Calculated properties

Crystal, System, Functional, Remark, Result
amorphous In-Ga-Zn oxide (In:Ga:Zn = 2:2:1), "O atom (neighbours Zn at 2.05 Å (which has 4 O), In at 2.14 Å (6 O), In at 2.15 Å (5 O), In at 2.18 Å (6 O)), defect-free, quenched sample 8, 1 eV broadening, energy scale calibrated to ZnO's measured peak", r2SCAN with half a core hole, not checked against measurements; a learned potential made the glass, X-ray absorption cross-section σ at O K-edge peak 1 of 2 0.98 Mb; X-ray absorption cross-section σ at the 2nd of 2 O K-edge peaks 1.28 Mb
amorphous In-Ga-Zn oxide (In:Ga:Zn = 3:2:1), "O atom (of a hydroxyl; neighbours Ga at 1.95 Å (which has 4 O), In at 2.20 Å (5 O), In at 2.35 Å (6 O); H at 0.990 Å; 0.99 Å from the defect) at interstitial H (charge +1; as a hydroxyl; nearest metals Ga at 2.4 Å, In at 2.5 Å, In at 2.8 Å, In at 2.9 Å and In at 3.0 Å), 1 eV broadening, energy scale calibrated to ZnO's measured peak", r2SCAN with half a core hole, not checked against measurements; a learned potential made the glass, peak photoabsorption cross section in the single-peaked O K-edge spectrum 1.31 Mb
"indium zinc oxide (amorphous, 1 In per 3 Zn)", "O atom (neighbours Zn at 1.92 Å (which has 4 O), Zn at 1.98 Å (4 O), In at 2.05 Å (6 O), In at 2.10 Å (5 O)), non-defective cell, melt-quench realization 5, spectrum broadened by 1 eV, photon energies calibrated using the experimental ZnO peak", r2SCAN with a full core hole, not checked against measurements; a learned potential made the glass, "X-ray absorption cross-section σ at O K-edge peak 1 of 3 0.92 Mb; X-ray absorption cross-section σ at the 2nd of 3 O K-edge peaks 0.82 Mb; O K-edge XAS peak height (absolute cross section, 3rd of 3 peaks) 0.40 Mb"
amorphous In-Ga oxide (In:Ga = 2:1), "O atom (of a hydroxyl; neighbours In at 2.09 Å (which has 7 O), In at 2.19 Å (6 O), In at 2.36 Å (6 O); H at 1.006 Å; 1.01 Å from the defect) at interstitial H (charge +1; as a hydroxyl; nearest metals In at 2.3 Å, In at 2.5 Å, In at 2.8 Å, In at 2.8 Å and In at 2.8 Å), 1 eV broadening, energy scale calibrated to ZnO's measured peak", LAK with a full core hole on r2SCAN geometries, not checked against measurements; a learned potential made the glass, "X-ray absorption cross-section σ at O K-edge peak 1 of 3 0.64 Mb; X-ray absorption cross-section σ at the 2nd of 3 O K-edge peaks 1.29 Mb; O K-edge XAS peak height (absolute cross section, 3rd of 3 peaks) 1.23 Mb"
amorphous InGaZnO4 with a low mass density of 4.75 g cm⁻³, "O atom (neighbours Zn at 1.96 Å (which has 4 O), In at 2.17 Å (5 O), In at 2.18 Å (6 O), In at 2.27 Å (5 O)), non-defective cell, melt-quench realization 8, spectrum broadened by 1 eV, photon energies calibrated using the experimental ZnO peak", r2SCAN with half a core hole, not checked against measurements; a learned potential made the glass, "X-ray absorption cross-section σ at O K-edge peak 1 of 3 1.04 Mb; X-ray absorption cross-section σ at the 2nd of 3 O K-edge peaks 0.84 Mb; O K-edge XAS peak height (absolute cross section, 3rd of 3 peaks) 0.96 Mb"
amorphous In-Zn oxide (In:Zn = 1:5), "mean spectrum of 8 random O atoms, defect-free, quenched sample 6, 1 eV broadening, energy scale calibrated to ZnO's measured peak", r2SCAN with half a core hole, not checked against measurements; a learned potential made the glass, X-ray absorption cross-section σ at O K-edge peak 1 of 2 0.91 Mb; X-ray absorption cross-section σ at the 2nd of 2 O K-edge peaks 0.83 Mb
"indium zinc oxide (amorphous, 1 In per 2 Zn)", "O atom (neighbours Zn at 2.02 Å (which has 4 O), Zn at 2.06 Å (4 O), Zn at 2.09 Å (4 O), In at 2.12 Å (5 O); 2.34 Å from the defect) at an O vacancy (charge +2; the missing O was bonded to 3 In and 2 Zn; nearest metals Zn at 2.2 Å, In at 2.4 Å, In at 2.4 Å, Zn at 2.4 Å and In at 2.6 Å), 1 eV broadening applied, energy calibrant: measured ZnO peak", r2SCAN with half a core hole, not checked against measurements; a learned potential made the glass, "X-ray absorption cross-section σ at O K-edge peak 1 of 3 1.33 Mb; X-ray absorption cross-section σ at the 2nd of 3 O K-edge peaks 0.77 Mb; O K-edge XAS peak height (absolute cross section, 3rd of 3 peaks) 0.64 Mb"
"gallium zinc oxide (amorphous, 5 Ga per 1 Zn)", "O atom (of a hydroxyl; neighbours Ga at 1.89 Å (which has 4 O), Zn at 2.02 Å (4 O), Zn at 2.20 Å (5 O); H at 1.007 Å; 1.01 Å from the defect) at interstitial H (charge +1; as a hydroxyl; nearest metals Ga at 2.4 Å, Zn at 2.5 Å, Zn at 2.5 Å, Ga at 2.6 Å and Ga at 2.8 Å), 1 eV broadening applied, energy calibrant: measured ZnO peak", r2SCAN with a full core hole, not checked against measurements; a learned potential made the glass, "X-ray absorption cross-section σ at O K-edge peak 1 of 3 0.96 Mb; X-ray absorption cross-section σ at the 2nd of 3 O K-edge peaks 1.36 Mb; O K-edge XAS peak height (absolute cross section, 3rd of 3 peaks) 1.47 Mb"
"In-Ga-Zn oxide (amorphous, 2:1:1 metal atomic ratio)", "O atom (neighbours Ga at 1.88 Å (which has 5 O), Zn at 2.08 Å (4 O), Zn at 2.10 Å (5 O), In at 2.15 Å (5 O)), non-defective cell, melt-quench realization 7, spectrum broadened by 1 eV, photon energies calibrated using the experimental ZnO peak", r2SCAN with a full core hole, not checked against measurements; a learned potential made the glass, "X-ray absorption cross-section σ at O K-edge peak 1 of 3 1.02 Mb; X-ray absorption cross-section σ at the 2nd of 3 O K-edge peaks 0.81 Mb; O K-edge XAS peak height (absolute cross section, 3rd of 3 peaks) 0.57 Mb"
amorphous Ga-Zn oxide (Ga:Zn = 1:2), "O atom (neighbours Zn at 1.89 Å (which has 3 O), Zn at 1.98 Å (4 O), Zn at 2.08 Å (4 O), Zn at 2.12 Å (4 O)), defect-free, quenched sample 4, 1 eV broadening, energy scale calibrated to ZnO's measured peak", LAK with a full core hole on r2SCAN geometries, not checked against measurements; a learned potential made the glass, "X-ray absorption cross-section σ at O K-edge peak 1 of 3 0.96 Mb; X-ray absorption cross-section σ at the 2nd of 3 O K-edge peaks 0.53 Mb; O K-edge XAS peak height (absolute cross section, 3rd of 3 peaks) 0.47 Mb"
"indium gallium oxide (amorphous, 1 In per 5 Ga)", "O atom (neighbours Ga at 1.86 Å (which has 5 O), Ga at 1.87 Å (4 O), Ga at 1.90 Å (5 O); 3.82 Å from the defect) at an O vacancy (charge 0; the missing O was bonded to 3 Ga; nearest metals Ga at 1.5 Å, Ga at 1.8 Å, Ga at 2.1 Å, Ga at 3.2 Å and Ga at 3.5 Å), 1 eV broadening applied, energy calibrant: measured ZnO peak", LAK with a full core hole on r2SCAN geometries, not checked against measurements; a learned potential made the glass, "X-ray absorption cross-section σ at O K-edge peak 1 of 4 1.02 Mb; X-ray absorption cross-section σ at the 2nd of 4 O K-edge peaks 0.93 Mb; O K-edge XAS peak height (absolute cross section, 3rd of 4 peaks) 0.95 Mb; maximum cross-section of the 4th of 4 peaks in the O K-edge absorption spectrum 0.87 Mb"
"In-Ga-Zn oxide (amorphous, 5:1:6 metal atomic ratio)", "O atom (neighbours Zn at 1.95 Å (which has 4 O), Zn at 2.18 Å (5 O), Zn at 2.21 Å (5 O), In at 2.29 Å (6 O)), non-defective cell, melt-quench realization 5, spectrum broadened by 1 eV, photon energies calibrated using the experimental ZnO peak", r2SCAN with a full core hole, not checked against measurements; a learned potential made the glass, "X-ray absorption cross-section σ at O K-edge peak 1 of 3 0.98 Mb; X-ray absorption cross-section σ at the 2nd of 3 O K-edge peaks 0.82 Mb; O K-edge XAS peak height (absolute cross section, 3rd of 3 peaks) 0.33 Mb"